Q: What does ωB97M-V//ωB97X-D3(BJ) give for gaseous Rh(O)H⁻ (anion of: hydridooxorhodium) (remark: a ground state's spin is unsure)?
A: The ground-state 2S + 1 value is 2.